Computed values

| formula | space group | method | result |
|---|---|---|---|
| Cu23Lu6 | Fm-3m, No. 225 | r2SCAN | electrons per atom (filled shells, Lu 5d) 2.4; band centre from the Fermi level (filled shells, Lu 5d) -2.58 eV; electrons per atom (filled shells, Lu 4f) 14; band centre from the Fermi level (filled shells, Lu 4f) -4.96 eV; electrons per atom (filled shells, Cu 3d) 9.7; band centre from the Fermi level (filled shells, Cu 3d) -3.26 eV |
| C4H16ClI5N8S4 | P21/c, No. 14 | r2SCAN+rVV10 | electrons per atom (filled shells, C 2p) 1.9; band centre from the valence band top (filled shells, C 2p) -7.15 eV; electrons per atom (filled shells, H 1s) 0.5; band centre from the valence band top (filled shells, H 1s) -8.82 eV; electrons per atom (filled shells, N 2p) 4.0; band centre from the valence band top (filled shells, N 2p) -6.75 eV |
| CuGaMo2O8 | C2/c, No. 15 | r2SCAN | electrons per atom (filled shells, Mo 4d) 3.4; band centre from the valence band top (filled shells, Mo 4d) -6.07 eV; electrons per atom (filled shells, O 2p) 4.8; band centre from the valence band top (filled shells, O 2p) -4.77 eV |
| cerussite (PbCO3) | Pnma | r2SCAN | electrons per atom (filled shells, O 2p) 4.7; band centre from the valence band top (filled shells, O 2p) -3.13 eV |
| La2Ir3Ga5 | Ibam | r2SCAN | electrons per atom (filled shells, La 5d) 2.1; band centre from the Fermi level (filled shells, La 5d) -2.64 eV; electrons per atom (filled shells, La 4f) 0.2; band centre from the Fermi level (filled shells, La 4f) -1.78 eV; electrons per atom (filled shells, Ir 5d) 8.0; band centre from the Fermi level (filled shells, Ir 5d) -2.54 eV |
| CsKCN2 | Cm | r2SCAN | electrons per atom (filled shells, Cs 5p) 5.9; band centre from the valence band top (filled shells, Cs 5p) -8.17 eV; electrons per atom (filled shells, K 3p) 6.0; band centre from the valence band top (filled shells, K 3p) -13.92 eV; electrons per atom (filled shells, C 2p) 2.0; band centre from the valence band top (filled shells, C 2p) -4.26 eV |
| AuNi6W | P4/mmm, No. 123 | r2SCAN | electrons per atom (filled shells, W 5d) 5.0; band centre from the Fermi level (filled shells, W 5d) -3.90 eV; electrons per atom (filled shells, Ni 3d) 8.8; band centre from the Fermi level (filled shells, Ni 3d) -2.01 eV; electrons per atom (filled shells, Au 5d) 9.7; band centre from the Fermi level (filled shells, Au 5d) -5.14 eV |
| Bi2Pb6Po2S7 | R-3m, No. 166 | r2SCAN+rVV10 | electrons per atom (filled shells, Pb 6s) 1.9; band centre from the valence band top (filled shells, Pb 6s) -7.38 eV; electrons per atom (filled shells, Pb 6p) 1.5; electrons per atom (filled shells, Bi 6s) 2.0; band centre from the valence band top (filled shells, Bi 6s) -10.57 eV; electrons per atom (filled shells, Bi 6p) 2.5 |
| La6N4Si | Cmcm, No. 63 | r2SCAN | electrons per atom (filled shells, La 5d) 1.7; band centre from the Fermi level (filled shells, La 5d) -2.26 eV; electrons per atom (filled shells, La 4f) 0.2; band centre from the Fermi level (filled shells, La 4f) -2.20 eV; electrons per atom (filled shells, Si 3p) 2.9; band centre from the Fermi level (filled shells, Si 3p) -1.53 eV |
| C2H3N3O5SZn2 | Pnma, No. 62 | r2SCAN+rVV10 | electrons per atom (filled shells, N 2p) 3.7; band centre from the valence band top (filled shells, N 2p) -4.53 eV; electrons per atom (filled shells, H 1s) 0.6; band centre from the valence band top (filled shells, H 1s) -6.70 eV; electrons per atom (filled shells, S 3p) 1.2; band centre from the valence band top (filled shells, S 3p) -6.54 eV |
| CaMg6Si2 | P4/mmm, No. 123 | r2SCAN | electrons per atom (filled shells, Si 3p) 4.0; band centre from the Fermi level (filled shells, Si 3p) -2.76 eV |
| YNiGa4 | Cmcm | r2SCAN | electrons per atom (filled shells, Ga 4p) 2.1; band centre from the Fermi level (filled shells, Ga 4p) -3.77 eV |
| Ge6HoMn6 | P6/mmm, No. 191 | r2SCAN | electrons per atom (filled shells, Ho 5d) 2.5; band centre from the Fermi level (filled shells, Ho 5d) -3.17 eV; electrons per atom (filled shells, Mn 3d) 5.9; band centre from the Fermi level (filled shells, Mn 3d) -2.08 eV; electrons per atom (filled shells, Ge 4s) 1.4; band centre from the Fermi level (filled shells, Ge 4s) -8.97 eV |
| In5Pd6Y | Cmmm, No. 65 | r2SCAN | electrons per atom (filled shells, In 5p) 2.1; band centre from the Fermi level (filled shells, In 5p) -3.56 eV |
| Sr2Ag2SeSF2 | P4mm | r2SCAN | electrons per atom (filled shells, F 2p) 5.8; band centre from the valence band top (filled shells, F 2p) -5.14 eV |
| PtSb2Sr3 | Pnma, No. 62 | r2SCAN+rVV10 | electrons per atom (filled shells, Pt 5d) 9.4; band centre from the valence band top (filled shells, Pt 5d) -2.96 eV; electrons per atom (filled shells, Sb 5s) 1.7; band centre from the valence band top (filled shells, Sb 5s) -9.30 eV; electrons per atom (filled shells, Sb 5p) 4.6; band centre from the valence band top (filled shells, Sb 5p) -2.29 eV |
| Ba4Bi3O11 | Amm2, No. 38 | r2SCAN | electrons per atom (filled shells, O 2p) 5.1; band centre from the Fermi level (filled shells, O 2p) -2.76 eV |
| TiOF2 | C2221 | r2SCAN | electrons per atom (filled shells, Ti 3d) 1.8; band centre from the valence band top (filled shells, Ti 3d) -2.88 eV; electrons per atom (filled shells, O 2p) 4.7; band centre from the valence band top (filled shells, O 2p) -1.36 eV; electrons per atom (filled shells, F 2p) 5.6; band centre from the valence band top (filled shells, F 2p) -2.89 eV |
| C24H24N4O4Si | P-1, No. 2 | r2SCAN+rVV10 | electrons per atom (filled shells, C 2p) 2.7; band centre from the valence band top (filled shells, C 2p) -4.62 eV; electrons per atom (filled shells, O 2p) 4.6; band centre from the valence band top (filled shells, O 2p) -4.38 eV |
| CuNSeSr2 | P4/mmm, No. 123 | r2SCAN | electrons per atom (filled shells, Cu 3d) 9.6; band centre from the valence band top (filled shells, Cu 3d) -3.11 eV; electrons per atom (filled shells, N 2p) 4.8; band centre from the valence band top (filled shells, N 2p) -2.93 eV; electrons per atom (filled shells, Se 4p) 5.4; band centre from the valence band top (filled shells, Se 4p) -3.32 eV |
| K3HoSi2O7 | P63/mcm | r2SCAN | electrons per atom (filled shells, O 2p) 5.2; band centre from the valence band top (filled shells, O 2p) -2.13 eV |
| Hf5MoZn4 | P4/mmm, No. 123 | r2SCAN | electrons per atom (filled shells, Hf 5d) 3.4; band centre from the Fermi level (filled shells, Hf 5d) -1.84 eV; electrons per atom (filled shells, Mo 4d) 5.5; band centre from the Fermi level (filled shells, Mo 4d) -1.62 eV; electrons per atom (filled shells, Zn 3d) 9.9; band centre from the Fermi level (filled shells, Zn 3d) -7.27 eV |
| Ba6Cu2In | Immm, No. 71 | r2SCAN | electrons per atom (filled shells, In 5p) 3.5; band centre from the Fermi level (filled shells, In 5p) -0.74 eV |
| YInGa2I6 | R3 | r2SCAN+rVV10 | electrons per atom (filled shells, Ga 4p) 1.1; electrons per atom (filled shells, I 5p) 5.2; band centre from the valence band top (filled shells, I 5p) -2.56 eV |
| LaOSbTe2 | P4/nmm, No. 129 | r2SCAN+rVV10 | electrons per atom (filled shells, Sb 5p) 2.7; band centre from the Fermi level (filled shells, Sb 5p) -3.81 eV; electrons per atom (filled shells, O 2p) 4.7; band centre from the Fermi level (filled shells, O 2p) -3.54 eV; electrons per atom (filled shells, Te 5s) 1.8; band centre from the Fermi level (filled shells, Te 5s) -10.97 eV |
| Cm2PN4 | Pnma, No. 62 | r2SCAN | electrons per atom (filled shells, N 2p) 4.1; band centre from the Fermi level (filled shells, N 2p) -2.96 eV |
| C4H6NiS6 | P21/c, No. 14 | r2SCAN+rVV10 | electrons per atom (filled shells, Ni 3d) 8.7; band centre from the valence band top (filled shells, Ni 3d) -2.07 eV; electrons per atom (filled shells, C 2p) 3.2; electrons per atom (filled shells, H 1s) 0.6; band centre from the valence band top (filled shells, H 1s) -6.23 eV; electrons per atom (filled shells, S 3p) 4.1 |
| AgSbTe | C2/m | r2SCAN+rVV10 | electrons per atom (filled shells, Ag 4d) 9.8; band centre from the Fermi level (filled shells, Ag 4d) -4.93 eV; electrons per atom (filled shells, Sb 5s) 1.9; band centre from the Fermi level (filled shells, Sb 5s) -9.12 eV; electrons per atom (filled shells, Sb 5p) 3.2; band centre from the Fermi level (filled shells, Sb 5p) -3.24 eV |
| Dy4FeGa12 | Im-3m, No. 229 | r2SCAN | electrons per atom (filled shells, Dy 5d) 2.4; band centre from the Fermi level (filled shells, Dy 5d) -2.82 eV; electrons per atom (filled shells, Fe 3d) 6.7; band centre from the Fermi level (filled shells, Fe 3d) -2.70 eV; electrons per atom (filled shells, Ga 4s) 1.1; band centre from the Fermi level (filled shells, Ga 4s) -6.40 eV |
| C19H12BrN3O2 | P-1, No. 2 | r2SCAN+rVV10 | electrons per atom (filled shells, C 2p) 2.8; band centre from the valence band top (filled shells, C 2p) -5.25 eV; electrons per atom (filled shells, H 1s) 0.7; band centre from the valence band top (filled shells, H 1s) -6.25 eV; electrons per atom (filled shells, O 2p) 4.4; band centre from the valence band top (filled shells, O 2p) -4.33 eV |
| B2CoNb | Pnma, No. 62 | r2SCAN | electrons per atom (filled shells, Nb 4d) 4.1; band centre from the Fermi level (filled shells, Nb 4d) -3.74 eV; electrons per atom (filled shells, Co 3d) 7.7; band centre from the Fermi level (filled shells, Co 3d) -2.83 eV; electrons per atom (filled shells, B 2p) 2.6; band centre from the Fermi level (filled shells, B 2p) -5.00 eV |
| Na2YNpO6 | P21/c | r2SCAN | electrons per atom (filled shells, Y 4d) 1.1; band centre from the valence band top (filled shells, Y 4d) -2.34 eV; electrons per atom (filled shells, Np 6d) 1.8; band centre from the valence band top (filled shells, Np 6d) -3.08 eV; electrons per atom (filled shells, Np 5f) 3.5; band centre from the valence band top (filled shells, Np 5f) -1.89 eV |